compound; symmetry; case; theory; remark; result
methylated a-SiO2 (SiOCH model) with 2.8 Si-CH3 and 1.4 OH per nm²; -; reaction OH* + MeSO3H → O3SMe* + H2O (MeSO3H = methanesulfonic acid), 1.45 nm² cell, gas at 10 Pa; transition-state theory on r²SCAN+rVV10; "this method missed its lab check on sticking probabilities; a higher saddle may lie on the way; a lower path may exist; one patch of a glass that a learned potential made; the saddle covers only part of the step; the slab may have a lower form"; "activation energy of the reaction from the adsorbed state, from the local Arrhenius slope at 250 °C 0.93 eV; log10 of the forward prefactor in s⁻¹ at 250 °C, with the adsorbed state as the initial state 12.3; log10(k/s⁻¹) from the adsorbed state at 250 °C 3.3; base-10 logarithm of the reverse rate coefficient in s⁻¹ at 250 °C 4.8; log10 of the reactive sticking coefficient at 250 °C -6.0"
gas-phase dissociative ionization e⁻ + GaMe2(GeH3) → GaMe(GeH3)⁺ + CH3 + 2 e⁻; -; -; ωB97M-V//ωB97X-D3(BJ); not checked against measurements; 0 K thermochemical threshold energy 9.15 eV
InGaZnO4 quenched into the amorphous state at 270 K ps⁻¹; -; "Ga atom (bonded to 4 O; 3.65 Å from the defect) at an O vacancy holding one H (charge +1; as H on metal; the missing O was bonded to 1 In, 1 Ga and 2 Zn; nearest metals Ga at 1.9 Å, In at 2.2 Å, Zn at 2.3 Å, Zn at 2.5 Å and Zn at 3.6 Å)"; r2SCAN; "not checked against measurements; a learned potential made the glass; includes a lasting rearrangement of the glass; without the cell's charged background, about 0.2 eV higher per unit of positive charge; with the core hole its sign may differ"; "initial-state gallium 1s core-electron binding energy minus its mean value in the film without defects -0.15 eV; Ga 1s BE shift (initial state only, same atom, defective minus pristine) -0.14 eV"
bixbyite In2O3; -; pair made of N substituting for O and Ge substituting for In, charge +3, spin 1/2, on the In site with 6 O at a mean 2.19 Å, about C1 symmetry; DD-PBE0 on HSE06 geometries; -; "total spin population on the Ge atoms 0.00 electrons; total spin population on the In atoms 0.02 electrons; total spin population on the N atoms 0.70 electrons; total spin population on the O atoms 0.28 electrons"
GaN; -; nitrogen–gallium divacancy, charge +3, spin 3/2, about Cs symmetry, nucleus: Ga with 4 N at 1.93 to 1.94 Å, 1.93 Å from the atom with the most spin; HSE06; "a state with opposed spins is lower; the ground state is unsure"; "e²qQ/h for ⁶⁹Ga -6.19 MHz; η_EFG 0.05; local spin population from Voronoi analysis -0.004 electrons; PAW-sphere s spin population of the atom -0.006 electrons; spin-up minus spin-down p occupation in the atom's PAW sphere -0.011 electrons; d-projected spin magnetization within the atom's PAW sphere 0.010 electrons"
Al3Sc; #221; Ta substituting for Sc, rich limits set by the pure elements or spontaneous vacancies, ignoring other compounds; PBEsol on r²SCAN geometries; not checked against measurements; "heat of solution of bulk tantalum at the Al-rich limit -0.75 eV; heat of solution of bulk tantalum at the Sc-rich limit 1.14 eV"
AlN; -; vacancy on the Al sublattice, charge -3, no free-carrier scattering, averaged over directions; HSE06 (partly with r²SCAN force constants) + T-matrix and Boltzmann transport; "the same calculation in r2SCAN missed its lab check on dopants that give free carriers; the defect's scattering is probably a little low; a lower structure may have been missed; this charge state may not be the stable one"; "threshold defect concentration (10% decrease in lattice thermal conductivity κ_lat, 300 K) 4.5e+18 cm⁻³; threshold defect concentration (50% decrease in lattice thermal conductivity κ_lat, 300 K) 5.8e+19 cm⁻³"
gas-phase dissociation HfF2(NMe2) → HfF2 + NMe2; -; -; PBE0-D3(BJ)//ωB97X-D3(BJ); "not checked against measurements; the spin-orbit correction may lower a closed shell slightly too much"; bond dissociation energy (BDE) at 0 K 4.02 eV
rutile TiO2–HfO2 with (100) superlattice ordering; -; 3 and 3 cation planes in turn, stress-free, space group P2; r²SCAN+rVV10; not checked against measurements; "average length of the bonds to titanium 1.941 Å; d_min of Ti bonds 1.852 Å; effective coordination number of Ti 5.2; largest Ti displacement magnitude u_max from ideal positions 0.25 Å; average length of the bonds to hafnium 2.069 Å; d_min of Hf bonds 2.058 Å"
Ti-alloyed polar Pca2₁ ZrO2 with Ti on 3.12% of cation sites; -; stress-free, one quasi-random Zr31TiO64 cell; r²SCAN+rVV10; -; "⟨ε^S⟩, static relative permittivity 26.3; static relative permittivity εr along the long axis a at constant strain 22.2; κ along b (static, fixed strain) 28.4; static dielectric tensor component ε33 at fixed strain, with 3 along the polar axis c 28.4"
Ta; #229; freestanding 1.73-nm-diameter nanowire oriented along the [111] direction, 37 atoms per repeat; RPBE on rescaled r²SCAN geometries; not checked against measurements; "energy per atom relative to the bulk crystal at 0 K 0.621 eV atom⁻¹; effective surface energy γ_eff at 0 K (excess energy per nominal area) 2.33 J m-2"
the reaction CH* → C* + H* on Mo(321); -; -; rev-vdW-DF2; not checked against measurements; ΔrE for separately adsorbed species -0.18 eV